{"compound": "4H-silicon carbide", "system": "Si on the C site next to a vanadium dopant on a Si site, 4H structure, net charge +2, Cs-symmetric geometry", "method": "PBEsol at r2SCAN's lattice", "length of the shortest Si–C bond at the defect center [Å]": 1.772}